First-principles data

Calculations on a surface Rh atom (bonded to H and 9 Rh; level with the adsorbate-free surface's top heavy atom; one of 6 alike) beside reacted SiH3Cl (split into ClSi (on Rh) and 3 × H (on Rh)) on bare Rh(111) (coverage 1.01 per nm²) with r2SCAN on r2SCAN+rVV10 geometries (remark: other products may be lower) yield a ground-state Bader charge of Rh of 0.00 e and a final-state partial charge on Rh from Bader analysis, including the charge of the core hole of -0.12 e.
Calculations on isolated Rh atom on a suspended pristine 1T-ZrS2 monolayer (where the adatom comes to rest) with r2SCAN+rVV10 yield a Bader partial charge of rhodium of 0.09 e, a Hirshfeld-partitioned spin magnetization on Rh of 0.66 Bohr magnetons, a total magnetization of 1 Bohr magnetons, a d_min(Rh–S) of 2.30 Å and a d_min(Rh–Zr) of 2.86 Å.
Calculations on single Rh adatom on a free-standing pristine 1H-NbS2 monolayer (where the adatom comes to rest) with rev-vdW-DF2 yield a Bader partial charge of rhodium of 0.10 e, a Hirshfeld-partitioned spin magnetization on Rh of 0.00 Bohr magnetons, a total magnetization of 0 Bohr magnetons, a d_min(Rh–S) of 2.23 Å and a d_min(Rh–Nb) of 2.86 Å.
With r2SCAN meta-GGA, we obtain for an Rh atom dissolved interstitially in amorphous TiB2 (largest interstitial voids as initial sites, relaxed, arithmetic mean over sites) (remark: a learned potential made the glass) a QB(Rh) at the TS of the lowest-Ea hop of -0.51 e, a VB(Rh) at the TS of the lowest-Ea hop of 16.6 Å^3, a m_Rh at the transition state (TS) of the lowest-barrier hop of 0.0 Bohr magnetons and a nearest-neighbour distance of Rh at the saddle point of the lowest-barrier hop of 2.05 Å.
With r2SCAN meta-GGA, we obtain for an excess Rh atom dissolved in fluorosilicate glass (SiOF) at 7% F (in charge state +1, mean value across supercells) (remark: the glass is a bond-switching model) a Rh Bader charge, initial configuration of migration of 0.76 e, an initial-state total magnetic moment for migration of 2 Bohr magnetons, a closest-atom distance from Rh at the starting site for migration of 2.33 Å and an elastic strain energy of the glass network at the start of migration of 0.42 eV.
With r2SCAN+rVV10, we obtain for one Rh atom on free-standing 1L 1H-MoS2 with a 21.8°-misoriented 5-7 tilt boundary with S-S bonds (where the adatom comes to rest) a Bader partial charge of rhodium of 0.15 e, a Hirshfeld-partitioned spin magnetization on Rh of 0.23 Bohr magnetons, a total magnetization of 1 Bohr magnetons, a d_min(Rh–S) of 2.24 Å and a d_min(Rh–Mo) of 2.68 Å.
Calculations on an Rh atom dissolved interstitially in amorphous Ti38B25N37 (largest interstitial voids as initial sites, relaxed, arithmetic mean over sites) with r2SCAN meta-GGA (remark: a learned potential made the glass) yield a Bader charge of Rh at its equilibrium site of -0.35 e, a Bader volume of Rh at its equilibrium site of 16.4 Å^3, a m_Rh at the local minimum of 0.0 Bohr magnetons and a minimum interatomic distance to Rh at its resting site of 2.07 Å.
With r2SCAN meta-GGA, we obtain for an Rh atom dissolved interstitially in amorphous Ta2N (largest interstitial voids as initial sites, relaxed, arithmetic mean over sites) (remark: a learned potential made the glass) a Bader charge of Rh at its equilibrium site of -1.25 e, a Bader volume of Rh at its equilibrium site of 19.2 Å^3, a m_Rh at the local minimum of 0.0 Bohr magnetons and a minimum interatomic distance to Rh at its resting site of 2.32 Å.